Simulation summary

r2SCAN on HSE06 geometries gives Si(Al)-C(Al) in sapphire (Al2O3) (charge -1, spin 1/2, about C1 symmetry) an integrated spin density summed over all Al sites of 0.02 electrons, an integrated spin density summed over all C sites of 0.71 electrons, an integrated spin density summed over all O sites of 0.27 electrons and an integrated spin density summed over all Si sites of 0.00 electrons.
HSE gives Zn(Al)-Mg(Al) in w-AlN (charge +1, spin 3/2, about C1 symmetry) (remark: the ground state is unsure) an integrated spin density summed over all Al sites of 0.00 electrons, an integrated spin density summed over all Mg sites of 0.04 electrons, an integrated spin density summed over all N sites of 2.87 electrons and an integrated spin density summed over all Zn sites of 0.10 electrons.